First-principles data

We ran r2SCAN+U on trigonal AcFePoO6 (space group P-31c, No. 163) and found that its m_e* (∥ ab) is 0.70 mₑ and its electron effective mass along the c axis is 1.4 mₑ.
When EuSnI4 (space group P2/m) is calculated with r2SCAN+rVV10, the m_e*[010] is 0.26 mₑ, the electron effective mass along the c axis is 1.1 mₑ and the electron effective mass along a is 3.2 mₑ.
We ran r2SCAN+rVV10 on C9H20O4S2 (space group P-1) and found that its m_e* at 2° from b is 0.76 mₑ, its electron effective mass along a direction 11° from [101] is 1.0 mₑ and its electron mass 22° off the a-axis is 1.7 mₑ.
When trigonal InRhPuO6 (space group P-31c, No. 163) is calculated with DFT (r2SCAN), the m_e* (∥ ab) is 34 mₑ.
We ran DFT (r2SCAN) on trigonal Tl2HfF6 (space group P-3m1, No. 164) and found that its m_e* (∥ ab) is 0.56 mₑ and its electron effective mass along the c axis is 0.75 mₑ.
We ran DFT (r2SCAN) on trigonal AgScSe2 (space group P-3m1, No. 164) and found that its m_e* (∥ ab) is 0.56 mₑ and its electron effective mass along the c axis is 1.0 mₑ.
When rhombohedral KFe(CO)3(CN)3 (space group R-3, No. 148) is calculated with r2SCAN+rVV10, the m_e* (∥ ab) is 19 mₑ.
When Cs2RbPu3F12 (space group R-3m) is calculated with DFT (r2SCAN), the m_e* (∥ ab) is 36 mₑ.